{"compound": "chemisorbed O on 1 ML of Ir on Pt-covered Pd(111)", "method": "PET-MAD (a learned potential)", "O adsorption energy at 1/4 ML [eV]": -3.40, "O adsorption energy from 1/4 to 1/2 ML [eV]": -2.81, "O adsorption energy from 1/2 to 1 ML [eV]": -1.44, "upright O vibration at 1/4 ML [cm⁻¹]": 506}
{"compound": "adsorbed oxygen on a single-layer Al skin on Ti(0001) (slab strained by +3%)", "method": "PET-MAD (a learned potential)", "O adsorption energy at 1/4 ML [eV]": -5.46, "O adsorption energy from 1/4 to 1/2 ML [eV]": -5.73, "O adsorption energy from 1/2 to 1 ML [eV]": -6.32, "upright O vibration at 1/4 ML [cm⁻¹]": 277}